r2SCAN+rVV10 predicts that BaLaAuSe2S [Cmcm] has an occupied Au 5d band center relative to the valence band maximum of -3.62 eV, a per-atom electron population of the occupied Se(4p) states of 4.9, an occupied Se 4p band center relative to the valence band maximum of -2.04 eV, a per-atom electron population of the occupied S(3p) states of 4.9 and an occupied S 3p band center relative to the valence band maximum of -2.91 eV.
r2SCAN+rVV10 predicts that BaSrPb2Br8 [Pmmm] has an occupied Br 4p band center relative to the valence band maximum of -1.32 eV.